## Na2CaZnF6 (Fm-3m)
DD-r2SCANH+SOC results
computed min. direct gap: 11.07 eV

## BeZn$_4$S$_5$ (beryllium zinc sulfide) (I-4m2)
HSE06 results
computed min. direct gap: 3.761 eV

## K$_2$LiSb (potassium lithium antimonide) (R3m)
optB88-vdW results
computed min. direct gap: 0.823 eV

## LiVF$_6$ (lithium vanadium fluoride) (C2/m), [001] axis strained uniaxially by -2.4%
HSE06 results
computed min. direct gap: 4.944 eV

## KGaBr3 (C2/m), on the lattice of RbGaBr3
r2SCAN results
computed min. direct gap: 3.559 eV

## BaAlGaTe4 (P-42m)
Hartree-Fock results
computed min. direct gap: 6.835 eV

## Mg2Al2S2Se3 (P-3m1)
PBEsol+D4+SOC results
computed min. direct gap: 1.376 eV

## La3Au3Bi2SbH3 (R3)
r2SCAN0 results
computed min. direct gap: 1.656 eV

## silicon ditelluride (Ibam), biaxially strained by -1.5% in the (001) plane
HSE06+D3(BJ) results
remark: doubtful: the gap is so narrow that the bands may be crossed or inverted
computed min. direct gap: 0.620 eV

## Pb2SnZnS4 (Pm)
HISS results
computed min. direct gap: 2.531 eV

## Ti$_2$CN$_4$ (P-3m1)
r2SCANh+SOC results
computed min. direct gap: 2.485 eV

## CsYSe$_2$ (cesium yttrium selenide) (P-3m1)
HSE06 results
computed min. direct gap: 2.972 eV

## Bi3InSe3Te3 (R3m)
r2SCAN+D3(BJ) results
computed min. direct gap: 0.856 eV

## n = 2 Ruddlesden–Popper Sr$_3$Ti$_2$O$_7$, biaxially strained by +0.8% in the (001) plane
AK13 results
computed min. direct gap: 2.577 eV

## Sr3SiO5 (P-43m), on the lattice of Ba3SiO5
AM05 results
computed min. direct gap: 2.834 eV

## RbNaTeCl$_6$ (P312)
HSE06 results
computed min. direct gap: 3.981 eV

## GaAlS$_2$Se (Cm), under uniaxial strain of +2.4% in the [010] direction, other dimensions fixed
PBEsol results
computed min. direct gap: 1.823 eV

## Ti$_2$PtNiGe$_2$ (titanium platinum nickel germanide) (R3m), [0001] axis strained uniaxially by +1%
LDA (VWN) results
computed min. direct gap: 1.178 eV

## Pb2Sn2SeTe3 (R3m), +0.5% biaxial strain in the (0001) plane
r2SCAN+SOC results
computed min. direct gap: 0.390 eV

## Fr2MgZnI6 (P-3m1)
r2SCAN results
computed min. direct gap: 2.609 eV

## InAl$_2$P$_2$As (I-4m2), biaxially strained by -3% in the (110) plane
GW (G0W0@r2SCAN) results
computed min. direct gap: 2.329 eV

## ordered In$_{0.25}$Al$_{0.75}$N (Amm2), [100] axis strained uniaxially by -1.6%
B1WC results
computed min. direct gap: 3.056 eV

## La$_4$S$_2$TeSeH$_4$ (C2/m), biaxially strained by +2.4% in the (001) plane
TPSSh results
computed min. direct gap: 2.704 eV

## B$_5$N$_4$P (I-4), [001] axis strained uniaxially by +0.8%
r2SCAN results
computed min. direct gap: 4.041 eV

## LiCaAs (lithium calcium arsenide) (P-6m2)
r2SCAN results
computed min. direct gap: 1.573 eV

## ordered LiGaSe$_{1.5}$Te$_{0.5}$ (C2)
DD-PBE0 results
computed min. direct gap: 3.102 eV

## ZrHgSe$_2$ (zirconium mercury selenide) (R-3m)
HSE06 results
computed min. direct gap: 0.840 eV

## rubidium cadmium chloride (P6$_3$/mmc), biaxially strained by +0.75% in the (10-10) plane
TASK results
computed min. direct gap: 5.683 eV

## ordered CdGe$_{0.5}$Si$_{0.5}$P$_2$ (I-4), lattice parameters set to Cd$_2$GeSiAs$_4$ values
HSE06 results
computed min. direct gap: 1.351 eV

## Sc3BiSeTe5 (Cm)
HSE06 results
computed min. direct gap: 1.403 eV

## Rb$_2$CdGeS$_4$ (I-4), lattice parameters set to K$_2$CdGeS$_4$ values
DD-RSH-CAM results
computed min. direct gap: 4.353 eV

## magnesium orthovanadate (Cmce), biaxially strained by -0.5% in the (001) plane
r2SCAN results
computed min. direct gap: 3.743 eV
measured: unstrained Mg3V2O8 (Cmce): optical gap 3.85 eV (fundamental absorption boundary, optical absorption)